amorphous Ga2O3 (over 5 cells of 105 atoms) was studied in r2SCAN+rVV10 (remark: a learned potential made the glass), where its density equals 5.38 g/cm³.

Within r2SCAN+rVV10, tetragonal (P42/nmc) Hf0.5Zr0.5O2 with Al on 6.25% of the cation sites, Ga on 6.25% of the cation sites and compensating vacancies on 3.12% of the O sites (stress-free, one quasi-random Hf14Zr14Al2Ga2O62 cell) (remark: the tetragonal cell is distorted, and is tetragonal only on average) is found to have a density of 7.738 g/cm³ and an effective polar phonon frequency of 257 cm-1.

wurtzite-structure GaN with 16.7% of its cation sites occupied by Dy (stress-free, one quasi-random Ga40Dy8N48 cell) was studied in r2SCAN+rVV10, where its density equals 6.717 g/cm³, its effective polar phonon frequency (perpendicular to c) equals 518 cm-1 and its effective polar phonon frequency (along c) equals 467 cm-1.

Within GGA-PBEsol, randomly placed interstitial C atoms in Mo [Im-3m] (3.0 per 100 lattice sites) is found to have a density of 10.3 g/cm³ and a volume change from the perfect crystal with as many sites (uncertain by 0.5 points or more) of 1.6 %.

wurtzite ZnO with La on 12.5% of the cation sites and compensating vacancies on 6.25% of the cation sites (stress-free, one quasi-random Zn39La6O48 cell) was studied in r2SCAN+rVV10, where its density equals 5.837 g/cm³.

Within r2SCAN+rVV10, wurtzite Zn0.67Mg0.33O with Ce on 2.08% of the cation sites and compensating vacancies on 2.08% of the cation sites (stress-free, one quasi-random Zn30Mg16CeO48 cell) is found to have a density of 4.798 g/cm³, an effective polar phonon frequency (perpendicular to c) of 382 cm-1 and an effective polar phonon frequency (along c) of 384 cm-1.

Within GGA-PBEsol, randomly located boron interstitial defects (B_i) in hexagonal ruthenium [P63/mmc] (3.1 per 100 lattice sites) is found to have a density of 12.5 g/cm³ and a volume change from the perfect crystal with as many sites (uncertain by 0.5 points or more) of 2.0 %.

HfO2 in the monoclinic P21/c phase with cation-site fractions of 12.5% Gd and 6.25% Ce and a compensating O-site vacancy fraction of 3.12% (stress-free, one quasi-random Hf26Gd4Ce2O62 cell) was studied in r2SCAN+rVV10, where its density equals 9.482 g/cm³ and its effective polar phonon frequency equals 319 cm-1.